DFT results

| Crystal | Space group | Case | Method | Remark | Electron affinity [eV] | experimental value |
|---|---|---|---|---|---|---|
| Ta2O5 | Pmmn | (010) surface, 6.5 Å film | DFT (PBE) | - | 3.54 | Ta2O5 (phase not stated): electron affinity = 3.3 eV |
| SnO2 | P3221 | (0001) surface, 8.3 Å film | DFT (PBE) | - | 5.63 | SnO2 (phase not stated): electron affinity = 4.3 eV (conduction band minimum relative to vacuum) |
| (100) TiZrSr₂O₆ surface | I4/m | 5.6 Å thick film | DFT (PBE) | - | 1.80 | - |
| ordered W₀.₂₅Mo₀.₇₅S₂ | Pm | sheet, 2-layer slab | HSE06@PBE | doubtful | 3.70 | - |
| cadmium silicon arsenide | - | (11-20) film, ~8 Å thick, indexed on the ordered crystal's axes, outermost As replaced by P | PBE+D3(BJ) | - | 4.58 | - |
| (010) InAlSc₄N₆ surface | Cmmm | 20.2 Å thick film | DFT (PBE) | - | 3.37 | - |
| HfPtSe4 | C2/m | sheet, 2 layers | DFT-LDA | - | 5.13 | - |
| PbSb2O6-type CaSb2O6 | P-31m | (11-20) surface, 7.9 Å film | HSE06@PBE | - | 5.08 | - |